First-principles data

At the OFR2 level, tetragonal Ta₃WMo₂ (P4/mmm) shows a density of electronic states g(E) within roughly 0.2 eV on either side of the Fermi level of 0.727 states/eV per atom.

According to r²SCAN, Bi_Te (next to 2 V and 1 Zr) in a sheet of ZrV₂Te₆ (substitution level 1/18) has a density of electronic states g(E) within roughly 0.4 eV on either side of the Fermi level of 0.445 states/eV per atom, a spin polarisation of the electronic states near the Fermi level of 44.06 % and a largest single-site spin moment (m_max) of 1.986 μ_B.

According to BEEF-vdW, hexagonal Hf₅MoN₆ (P6̄m2) has a density of electronic states g(E) within roughly 0.4 eV on either side of the Fermi level of 0.405 states/eV per atom.

At the LDA+SOC level, the (110) surface of B1 NpSe (8.0 Å thick film) shows a total magnetic moment per atom of 1.80 μB per atom.

At the r²SCAN level, the (100) surface of RbMgMnCl6 (C2) (13.0 Å film) shows an electron affinity χ of 6.37 eV.

At the PBEsol level, V_N⁰ (next to 2 N, 3 Ti and 3 Zr) in trigonal HfZr₂TiN₄ (P3m1) (simulation box of 32 atoms) shows a density of electronic states g(E) within roughly 0.4 eV on either side of the Fermi level of 0.343 states/eV per atom.

According to mBEEF, In_Si in tetragonal Co₂HfSi₂ (I4/mmm) (substitution level 1/10) has a density of electronic states g(E) within roughly 0.4 eV on either side of the Fermi level of 0.469 states/eV per atom.

According to r²SCAN, the (110) surface of cubic Cs₂TiF₆ (Fm3̄m) (12.7 Å thick film) has an ionization potential of 8.66 eV.

At the PBEsol level, double perovskite Ca₂AlNbO₆ (remark: without LO-TO splitting) shows a highest-frequency Γ mode without LO–TO splitting of 813 cm-1.

At the optPBE-vdW level, the (112̄0) surface of rhombohedral LaFe₂Si (R3̄m) (6.1 Å thick film) shows a total magnetic moment per atom of 0.88 μB per atom.

At the r2SCAN+rVV10 level, Zn_Mn⁰ in orthorhombic MnZnF₄ (Pnc2) (simulation box of 24 atoms) (remark: not the ground state) shows a total spin magnetic moment of the cell of 15 μ_B and a largest single-site spin moment (m_max) of 4.418 μ_B.

At the r²SCAN level, Pt_La⁰ (next to 2 Pt, 1 S and 3 Se) in triclinic La₆PtSe₃S₂ (P1̄) (36-atom cell, μi = μi(pure element)) shows an E_form of 2.33 eV.